Simulation summary

According to LDA, strontium-doped tetragonal Hf₀.₅Zr₀.₅O₂ (P42/nmc), 3.12% of cation sites, with O vacancies on 1.56% (compensating) plus 3.12% (uncompensated) of O sites (0 GPa, Zr₁₆Hf₁₅SrO₆₁ quasirandom supercell, single configuration) (remark: the same calculation in r2SCAN+rVV10 missed its lab check; the tetragonal cell is distorted, and is tetragonal only on average) has a tr(ε^S)/3 (static, relative) of 33.1, a lowest principal low-frequency permittivity at constant strain, electronic plus ionic of 27.5, an intermediate principal value of the clamped static dielectric tensor of 34.0 and a greatest principal value of the static relative permittivity tensor at zero strain change of 37.8. At the PBEsol level, HfO₂:(La,H) in the polar Pca2₁ phase, 6.25% cation-site La and 3.12% anion-site H (0 GPa, Hf₃₀La₂O₆₂H₂ quasirandom supercell, single configuration) shows a tr(ε^S)/3 (static, relative) of 22.6, an ε_11^S (static, a = long axis) of 20.1, a strain-clamped static dielectric constant ε_bb of 24.5 and an ε_c at fixed strain (static, polar axis) of 23.2. According to r2SCAN+rVV10, P21/c Hf₀.₅Zr₀.₅O₂ co-doped with 6.25% Al on the cation sublattice and 3.12% F on the anion sublattice (0 GPa, Hf₁₅Zr₁₅Al₂O₆₂F₂ quasirandom supercell, single configuration) has a tr(ε^S)/3 (static, relative) of 18.1, a lowest principal low-frequency permittivity at constant strain, electronic plus ionic of 15.1, an intermediate principal value of the clamped static dielectric tensor of 19.3 and a greatest principal value of the static relative permittivity tensor at zero strain change of 19.9. According to PBEsol, perovskite BaTiO₃:Na,Nb (2 Na_Ba + 2 Nb_Ti per 8 f.u.) (a single quasirandom cell relaxed at zero stress, Cm, a ≤ b ≤ c in the pseudocubic frame, one domain at 0 K, clamped strain) (remark: the same calculation in r2SCAN+rVV10 missed its lab check; the cell is polar, so this may be a frozen ferroelectric's response) has an average static dielectric constant of 101, an a-axis static dielectric constant of 132, a static ε_r along b of 132 and an ε_c(0) of 39.9. According to r2SCAN, Ce-doped polar orthorhombic HfO₂ (Pca2₁) with Ce on 12.5% of cation sites ((001) film, equibiaxial strain -2%, one SQS realization, cell contents Hf₂₈Ce₄O₆₄) (remark: not checked against measurements) has a tr(ε^S)/3 (static, relative) of 22.6, a static dielectric constant perpendicular to the film plane at constant strain of 24.5, a mean high-frequency relative permittivity of 5.02, an ε_11^S (static, a = long axis) of 19.9, a strain-clamped static dielectric constant ε_bb of 23.3 and an ε_c at fixed strain (static, polar axis) of 24.5.